Simulation summary

1. (10$\bar{1}$3)-oriented hexagonal Hg$_{7}$Si$_{12}$O$_{24}$ surface (P6/mmm, no. 191): DFT (r2SCAN) (remark: perhaps lowered by a distortion) surface energy per unit area 0.95 J/m2
2. (111)-oriented triclinic Mg$_{4}$ZrN$_{4}$ surface (P$\bar{1}$, no. 2): DFT (r2SCAN) surface energy per unit area 1.42 J/m2
3. (023)-oriented anosovite-type tantalum(V) nitride surface: DFT (r2SCAN) surface energy per unit area 1.29 J/m2
4. (010)-oriented orthorhombic Cu$_{3}$BSe$_{3}$ surface (Pnma, no. 62): r2SCAN+rVV10 surface energy per unit area 0.46 J/m2
5. cubic zinc telluride (ZnTe) (F$\bar{4}$3m, no. 216), (110) surface: r2SCAN+rVV10 surface energy per unit area 0.44 J/m2 [experiment: surface energy 0.56 J/m² ((110) face, fracture energy, fracture experiments)]
6. (010)-oriented monoclinic BaSrSiO$_{4}$ surface (P2$_{1}$/c, no. 14): DFT (r2SCAN) surface energy per unit area 0.89 J/m2
7. (001)-oriented monoclinic Bi$_{2}$TiO$_{5}$ surface (Cm, no. 8): DFT (r2SCAN) surface energy per unit area 0.95 J/m2
8. (001)-oriented orthorhombic Rb$_{2}$GeBr$_{4}$ surface (Pnma, no. 62): DFT (r2SCAN) surface energy per unit area 0.11 J/m2
9. (210)-oriented cubic LiNi$_{2}$Al surface (Fm$\bar{3}$m, no. 225): DFT (r2SCAN) surface energy per unit area 1.88 J/m2
10. (10$\bar{1}$1)-oriented hexagonal ScHfRe$_{3}$Al surface (P6$_{3}$mc, no. 186): DFT (r2SCAN) surface energy per unit area 2.74 J/m2
11. (120)-oriented orthorhombic ErScNi surface (Pmc2$_{1}$, no. 26), nonmagnetic calculation: DFT (r2SCAN) surface energy per unit area 1.33 J/m2
12. (001)-oriented triclinic KLa$_{4}$AlTiTa$_{4}$O$_{20}$ surface (P$\bar{1}$, no. 2): DFT (r2SCAN) (remark: may be polar) surface energy per unit area 0.52 J/m2
13. CrFe2 (P-3m1), (10-11) surface: DFT (r2SCAN) surface energy per unit area 2.43 J/m2
14. GaO(OH) (R3m), (0001) surface: r2SCAN+rVV10 surface energy per unit area 0.76 J/m2
15. (331)-oriented pyrochlore yttrium dititanate surface (Fd$\bar{3}$m, no. 227): DFT (r2SCAN) surface energy per unit area 1.23 J/m2
16. (010)-oriented orthorhombic YPbSnGe surface (Cmcm, no. 63): DFT (r2SCAN) surface energy per unit area 0.52 J/m2